First-principles data

Crystal, Space group, Case, Theory, Remark, Result
HfS2Cl2, "C2/m, monoclinic", "nanosheet, 1L", r²SCAN+D3(BJ), -, calculated band gap 2.2 eV
Y2Zr2O7, C2/m, "(010) surface, 9.4 Å film", DFT (PBEsol), -, electron affinity 2.1 eV
CdPb2Se3, "P-3m1, trigonal", "(10-10) surface plane, 3.6-Å-thick slab", DFT (PBEsol), -, surface energy 0.5 J/m²
Zn4Rh2Mg3, "C2/m, monoclinic", "(100) surface plane, 4.2-Å-thick slab", HSE06 hybrid DFT, doubtful: it includes the strain energy of another functional's geometry, surface energy 1.5 J/m²